When YLuAl2O6 in P-3m1, No. 164 is calculated with r2SCAN, the formation energy is -3.6 eV per atom. When VN in P63/mmc is calculated with PBEsol, the density of states within about 0.2 eV of the Fermi level is 0.461 states/eV per atom and the mean Fermi velocity is 2.790 10⁵ m/s. When MnCoPd3Ni3 in P-4m2 (-1% biaxial strain in the (001) plane) is calculated with r2SCAN, the volume is 13 Å³ per atom. When SnC in Fm-3m, No. 225 is calculated with r2SCAN, the density of states within about 0.2 eV of the Fermi level is 0.385 states/eV per atom and the mean Fermi velocity is 6.505 10⁵ m/s. When Ag2MnSn in Fm-3m is calculated with PBE, the net magnetic moment is 1.0 μB per atom. We ran r2SCAN on CdHgZnTe3 in P3m1 (remark: without LO-TO splitting) and found that its highest zone-center phonon frequency is 177 cm⁻¹. We ran PBE on B2CoNi in P4/mmm, No. 123 and found that its density is 7.373 g/cm³, its mean distance to the nearest neighbour is 2.150 Å, its lattice constant a is 2.512 Å, its lattice constant c is 4.968 Å and its mean distance from the B site to its 14 nearest neighbours is 2.312 Å. When InSb in Pmmn, No. 59 is calculated with PBE, the lattice constant a is 4.320 Å, the lattice constant b is 6.030 Å, the lattice constant c is 4.441 Å, the density is 6.791 g/cm³, the mean distance to the nearest neighbour is 3.053 Å and the shortest distance from Sb to its first shell of neighbours is 3.053 Å. Experiment gives InSb (zincblende, F-43m) a density of 5.7751 g/cm³ (300 K). We ran PBE on Pt2Ge in P63/mmc, No. 194 (remark: doubtful: the k-mesh, or the interpolation on it, may be too coarse) and found that its density of states within about 0.2 eV of the Fermi level is 0.575 states/eV per atom. We ran LDA on FePt2Pd in P4/mmm, No. 123 (remark: not the ground state) and found that its density of states within about 0.2 eV of the Fermi level is 1.237 states/eV per atom, its mean Fermi velocity is 2.823 10⁵ m/s, its spin polarisation near the Fermi level is -41.03 % and its largest spin moment on one atom is 3.203 μB. When SrHfCl2 in P-3m1 is calculated with PET-MAD-S 1.6 (machine-learned potential), the elastic constant C44 is 34.78 GPa, the Poisson's ratio (Hill average) is 0.188, the longitudinal speed of sound in a polycrystal is 3.740 km/s, the transverse speed of sound in a polycrystal is 2.318 km/s and the elastic Debye temperature is 274.1 K. We ran PBEsol on Al2PAs in R3m, No. 160 (+4.5% equibiaxial strain in (0001)) (remark: doubtful) and found that its static dielectric constant is 12. We ran CHGNet 0.3.0 (machine-learned potential) on L12 TaIr3 (+0.75% equibiaxial strain in (001)) and found that its lowest optical phonon at the zone centre (negative if imaginary) is 19.97 cm⁻¹. When HfTa2NbC4 in R3m, No. 160 is calculated with LDA, the formation energy is -0.8 eV per atom. We ran PBEsol on α-Ga4GeO8 and found that its formation energy is -1.9 eV per atom. When Nb2CAl in R-3m, No. 166 is calculated with PBE, the volume is 15 Å³ per atom. We ran PBEsol+D3 on a sheet of InGaSe2 and found that its lowest optical phonon at the zone centre (negative if imaginary) is 44.17 cm⁻¹. When InP (+2.4% equibiaxial strain in (001)) is calculated with r2SCAN, the hole mass (harmonic mean over directions) is 0.146 m_e. In the lab, unstrained InP (F-43m) shows a hole mass of 0.4 m_e (averaged). When Ni3Cu3Sn2 in Pmm2 (+1% biaxial strain in the (100) plane) is calculated with r2SCAN, the density of states within about 0.2 eV of the Fermi level is 0.496 states/eV per atom, the energy relative to the unstrained cell is 1.770 meV/atom and the mean in-plane stress, positive in tension is 2.257 GPa. We ran PBEsol on tetragonal ZrO2 (under uniaxial strain of +1.5% in the [001] direction) and found that its lowest optical phonon at the zone centre (negative if imaginary) is 104.3 cm⁻¹. We ran PBEsol on PtNi3SiGe3 in Pm and found that its shortest distance from Ge to its first shell of neighbours is 2.304 Å and its longest distance from Ge to its first shell of neighbours is 2.805 Å. We ran r2SCAN on Sr2HfTiO6 in Amm2 (-3% biaxial strain in the (100) plane) and found that its energy relative to the unstrained cell is 24.09 meV/atom and its mean in-plane stress, positive in tension is -10.71 GPa. When In2AlAs3 in Imm2 is calculated with PBEsol, the calculated band gap is 0.3 eV. We ran r2SCAN+rVV10 on Pb2Bi2Se5 in P-3m1, No. 164 and found that its hole mass (harmonic mean over directions) is 0.204 m_e. When Si3Ge5 in P-43m, No. 215 (+1% equibiaxial strain in (001)) is calculated with PBE, the lowest optical phonon at the zone centre (negative if imaginary) is 87.65 cm⁻¹. We ran r2SCAN+D3(BJ) on Ta2TiMoS8 in Pmm2 (+0.5% biaxial strain in the (010) plane) and found that its longest distance from Ta to its first shell of neighbours is 2.481 Å and its strain normal to the (010) plane is -0.232 %. We ran PBE on Al2O3 in R-3, No. 148 (-1.5% equibiaxial strain in (0001)) and found that its strain normal to the (0001) plane is 0.630 %. We ran PBE+D3(BJ) on TiSn3S7Se in P3m1 (-2.4% uniaxial strain along [1-100]) and found that its calculated band gap is 0.0 eV. When NaAuBr2 in R-3m (at 2 GPa) is calculated with GLLB-SC, the mean electron effective mass is 0.29 electron masses. When RbNiI3 in P63/mmc, No. 194 is calculated with PBEsol0, the calculated band gap is 3.0 eV. When YSc2InN4 in Pmm2, No. 25 (+2% equibiaxial strain in (001)) is calculated with r2SCAN, the volume is 13 Å³ per atom. We ran CHGNet 0.3.0 (machine-learned potential) on α-Ge3N4 and found that its volume is 13 Å³ per atom.